Simulation summary

crystal & space group & system & theory & remark & result \\
\hline
(1 0 0)-oriented CrO4Ti surface & No. 31 & 8.7 Å thick film & WC & - & net magnetic moment μ 0.33 μB/atom \\
(1 1 0)-oriented CsCl-type AuLu surface & - & 10.0 Å thick film & PET-MAD-S 1.6 (machine-learned potential) & - & specific surface energy 1.31 J m⁻² \\
L12 Pt3Zn & - & - & PW91 & doubtful: it includes the strain energy of another functional's geometry & formation energy from the elements -0.28 eV/atom \\
CHfNTi & No. 99 & - & optB88-vdW & - & mean density of states in a window of roughly ±0.4 eV centred on E_F 0.268 states/eV per atom \\
AlH3 & Pnnm & (100) surface, 8.1 Å film & DFT (LDA) & - & ionization potential 5.46 eV \\
NaS & No. 157 & neutral sulfur vacancy (site 2 of 2), calculated in a cell of 36 atoms & HSE06@PBE & - & computed largest energy gap near the Fermi level 2.244 eV; computed HOMO-LUMO gap 2.244 eV \\
HfO4Sr2 & No. 138 & neutral oxygen vacancy (site 3 of 3), calculated in a cell of 28 atoms & DFT-PBEsol & - & mean radial displacement of the defect's first coordination shell (positive outward) -0.030 Å; displacement d_max of the most displaced host atom 0.051 Å \\
ordered Cs0.5K1.5LiLaCl6 & No. 115 & - & PET-OMat-S (machine-learned potential) & - & maximum phonon frequency at Γ (simulation cell) 276.3 cm-1 \\
S3Se3Sn2Zr & No. 8 & - & r2SCAN+D3(BJ) & - & formation energy from the elements -0.87 eV/atom \\
NbNi3 & Pmmn & - & DFT-PBEsol & - & mean density of states in a window of roughly ±0.4 eV centred on E_F 0.661 states/eV per atom \\
(10-10)-oriented N3Ti2Zr surface & No. 164 & 10.6 Å thick film & BLYP & - & work function φ 3.18 eV \\
As4Br3P3 & - & neutral arsenic vacancy (next to 1 As and 4 Br) in a sheet, calculated in a cell of 30 atoms & optB86b-vdW & doubtful & work function φ 5.82 eV \\
ordered AlSe0.5S0.5 & No. 186 & 2D sheet, N = 3 layers & PET-OMAD-S+D3(BJ) (machine-learned potential) & - & cleavage energy E_cl 0.44 J m⁻² \\
(1 1 0)-oriented MoNiSi surface & No. 216 & 4.0 Å thick film & MACE-MPA-0 (machine-learned potential) & - & specific surface energy 1.70 J m⁻² \\
S2W & - & vanadium replacing tungsten in a sheet, in-plane strain ε_xx = ε_yy = +0.5%, 25% V & GFN1-xTB (tight binding) & - & computed largest energy gap near the Fermi level 0.860 eV; computed HOMO-LUMO gap 0.000 eV \\
C5Nb2Ta2Ti & No. 8 & neutral niobium vacancy (site 2 of 2), calculated in a cell of 30 atoms & DFT-PBE & - & mean density of states in a window of roughly ±0.4 eV centred on E_F 0.279 states/eV per atom \\